Computed values

According to HISS + transition-state theory with a kT/h prefactor, a threefold-coordinated Si atom (O_3≡Si•) near the interface of SiO2 on Si(001) (model 2) (2.6 Å into the amorphous SiO2 from interface 1, total charge 0, reaction: Si-H + H2O → Si-OH + H2) (remark: one path at one site in one model; not checked against measurements) has a log10 of the zero-point-corrected forward rate per second (at 125 °C) of -9.9 and a log10 of the zero-point-corrected forward rate per second (at 400 °C) of -0.3.

At the r2SCAN+rVV10 level, F/RuAl(110) with 4.0 F atoms nm⁻² adsorbed on the originally clean surface (1.00 nm² surface cell) (remark: a rebuilt layer, which a real surface needn't reach; r2SCAN+rVV10's magnetism here may be an artefact; this method missed its lab check on level shifts) shows a work function of 5.16 eV and a change in work function from the unmodified surface of 0.33 eV.

According to scalar-relativistic CCSD(T), a single gas-phase pair of neutral Cd and La atoms (b = 0 trajectory on the lowest electronic state found, as a function of relative translational energy) (remark: not checked against measurements) has a distance of closest approach (at 3000 eV) of 0.530 Å.

At the r2SCAN on HSE06 geometries level, a nearest-neighbor Cu_{Zn}–V_{Zn} pair in wurtzite zinc oxide (charge -1, spin 1, about Cs symmetry, nucleus: Cu with 4 O at 1.82 to 1.93 Å, part of the defect and with the most spin) shows a net spin on the atom (in its Voronoi cell) of 0.886 electrons.

At the r2SCAN+rVV10 level, a regular Si-O bond near the interface of SiO2 on Si0.5Ge0.5(001) strained to Si (0.6 Å into the Si0.5Ge0.5 from interface 1, total charge 0, reaction: Si-O + H2 → Si-H + H-O) (remark: one path at one site in one model; the reactants have a lower arrangement; not checked against measurements) shows an energy of the initial state relative to the neutral site alone and H2 in the gas of 0.12 eV.

At the r2SCAN+rVV10 level, the reaction Si-O + HCl → Si-Cl + H-O of one molecule with one Si-O bond in glassy phosphosilicate network of composition Si32P4O74 with 0.125 P atoms per Si (transition state for one 1.63 Å Si–O bond chosen for a low TS energy, attacked Si bonded to 4 O, leaving O bonded to 2 Si with a bond angle of 137°) (remark: the glass is a bond-switching model; the highest of 2 saddles) shows a distance from the attacked Si to the leaving O of 2.26 Å, a distance from the attacked Si to the molecule's Cl of 2.14 Å, a distance from the molecule's Cl to the transferred H of 2.44 Å and a distance from the leaving O to the transferred H of 0.98 Å.

According to r2SCAN, a Zn atom (neighbours O at 1.92, 1.99, 2.01 and 2.01 Å; H at 1.76 Å; nearest metal Zn at 2.79 Å; 1.76 Å from the defect) at interstitial H (charge 0; as H on metal; nearest metals Zn at 1.7 Å, Zn at 1.8 Å, In at 2.4 Å, Zn at 2.5 Å and In at 3.2 Å) in InGaZnO4 in the amorphous state (remark: a learned potential made the glass; this form is never the stable one in HSE06) has a net s spin on the atom (in its PAW sphere) of -0.010 electrons, a net p spin on the atom (in its PAW sphere) of -0.003 electrons and a net d spin on the atom (in its PAW sphere) of 0.069 electrons.

According to ωB97M-V//ωB97X-D3(BJ), gaseous SbH2Me (name: dihydrido(methyl)antimony) has a Sb 5p share of the orbital emptied by vertical ionization of 64 %, a Sb 5s share of the orbital emptied by vertical ionization of 16 %, a H 1s share of the orbital emptied by vertical ionization of 10 %, a C 2p share of the orbital emptied by vertical ionization of 9 % and a root-mean-square radius of the orbital emptied by vertical ionization of 1.7 Å.